Calculated properties

We ran HSE on Ti on the Nb site (site 3 of 3) in CaNb3O8 in P1, #1 (substituted fraction x = 1/9) and found that its substitution energy is -2.8 eV.
When the (101) surface of MnPt4Ni5 in P4/m (9.2 Å film) is calculated with SevenNet-l3i5 (machine-learned potential), the surface energy is 2.2 J/m2.
When AuGa2 in I4/mmm (under -1% of biaxial strain in the (001) plane) is calculated with SCAN+rVV10, the density of states within about 0.4 eV of the Fermi level is 0.269 states/eV per atom.
When Pb substituting for Sc in Sc6TeO12 in R-3 (1 in 12) is calculated with r2SCAN+rVV10 (remark: doubtful: the cell isn't fully relaxed), the net spin moment of the cell is 1 μB and the largest spin moment on one atom is 0.202 μB.
We ran r²SCAN on the (110) surface of TaMn4Al3 in P4/mmm (8.5 Å film) and found that its net magnetic moment is 1.4 μB/atom.
We ran GGA-PBEsol on the (10-11) facet of Ti2Se3 in R-3c, #167 (10.3 Å slab) and found that its surface energy is 0.9 J/m2.
When scheelite LuNbO4 in I41/a is calculated with MACE-MPA-0 (machine-learned potential) (remark: without LO-TO splitting), the highest zone-center phonon frequency is 774 cm-1.
We ran GGA-PBEsol on the (010) facet of Ti3Ir in Immm, #71 (8.8 Å slab) and found that its density of states within about 0.2 eV of the Fermi level is 1.341 states/eV per atom.
When a freestanding sheet of SnGeO3 in P21/c, #14 (2L) is calculated with LDA, the electron affinity is 4.0 eV.
When PbCdSnTe3 in Imm2 is calculated with r²SCAN, the volume is 32 Å³/atom.
When the (110) surface of Zr4PdAg in P4/mmm (9.3 Å film) is calculated with r²SCAN, the density of states within about 0.2 eV of the Fermi level is 1.013 states/eV per atom.
When Pd4Ge4Se3S in P1, #1 is calculated with r²SCAN, the volume is 18 Å³/atom.
When Cl substituting for Se (site 1 of 3) in BaYBSe4 in P21/m (1 in 16) is calculated with r²SCAN, the net spin moment of the cell is 1 μB and the largest spin moment on one atom is 0.265 μB.
When Sr2Au3Al6 in P-62m, #189 is calculated with r2SCAN+SOC, the computed band gap is 0.0 eV.
We ran LDA on Ca4Zn2Al in R-3m, #166 and found that its bulk modulus is 36 GPa.
We ran AM05 on AgAl in P63/m and found that its computed band gap is 0.0 eV.
We ran PET-MAD-S 1.6 (machine-learned potential) on a neutral B vacancy in CaPt6B2 in P-31m, #162 (27-atom supercell, elemental reference states) and found that its formation energy is 2.3 eV.
We ran HSEsol on a (110)-oriented film of Nb4Mo (around 10 Å thick, {310} surface in the parent cubic setting, substitutional W on the outermost Nb sites) and found that its computed band gap is 0.0 eV.
We ran GGA-PBEsol on InGa4P4Sb in Imm2 and found that its formation energy is -0.3 eV/atom.
We ran r²SCAN on a neutral native Si interstitial in Ba5Ga5Si in P-6m2, #187 (33-atom host supercell) and found that its largest shift of a host atom is 1.080 Å.
When As substituting for Pd in pyrite-type PdN2 in Pa-3 (25% As) is calculated with LDA (remark: doubtful: a missing or small moment may come from starting with too little spin, or none), the computed gap between filled and empty levels is 0.000 eV.
We ran HSE on the (11-20) facet of Sr2AgO2Br in R-3m, #166 (6.0 Å slab) and found that its ionization energy is 4.7 eV.
When the (100) facet of Mn3Co4Ga in I4/mmm, #139 (9.9 Å slab) is calculated with r²SCAN, the net magnetic moment is 1.9 μB/atom.
When Fe substituting for Pt in orthorhombic PtSi in Pnma (1 in 16) is calculated with HSE, the substitution energy is 1.5 eV.
When Cd substituting for Hg in Cu2HgSnS2Te2 in Fmm2 (1 in 4) is calculated with GGA-PBEsol, the density of states within about 0.4 eV of the Fermi level is 0.177 states/eV per atom.
We ran HSEsol on the (110) facet of HfCoNiIn in F-43m, #216 (8.7 Å slab) and found that its density of states within about 0.2 eV of the Fermi level is 0.388 states/eV per atom, its spin polarisation near the Fermi level is -12.22 % and its largest spin moment on one atom is 1.667 μB.
We ran HISS on the (10-10) surface of Y3PdIn2Al3 in P-62m (6.2 Å film) and found that its density of states within about 0.2 eV of the Fermi level is 0.683 states/eV per atom.
When the (11-20) facet of ZrNiSi in P63mc, #186 (6.0 Å slab) is calculated with GGA-PBEsol (remark: doubtful: the cells may differ in a second way, such as a distortion that only some of them made, so their differences needn't come from the stated change), the density of states within about 0.2 eV of the Fermi level is 0.934 states/eV per atom.
When the (100) facet of MgPtIn in I4mm, #107 (13.9 Å slab) is calculated with HSE (remark: doubtful: it includes the strain energy of another functional's geometry), the surface energy is 1.2 J/m2.
When Hf3Ru2Ni in P4/mmm, #123 is calculated with HSE, the computed band gap is 0.0 eV.
When V5Ir in Cmmm, #65 is calculated with LDA (remark: doubtful: it includes the strain energy of another functional's geometry), the formation energy is -0.3 eV/atom.
We ran SG4 on the (10-10) facet of Pd6AlSn2 in P-62m, #189 (6.1 Å slab) and found that its work function is 4.6 eV.